DFT results

Compound  System  Method  Remark  Surface energy per unit area [J/m2]
epsilon-FeSi(001) slab  8.8 Å slab  PBEsol  doubtful  2.70